LaMn3Rh4O12 (Im-3, cubic)
functional: HSE06
calculated band gap Eg: 2.35 eV

CrTiMoO6 (P42nm, tetragonal)
functional: HSE06
calculated band gap Eg: 1.55 eV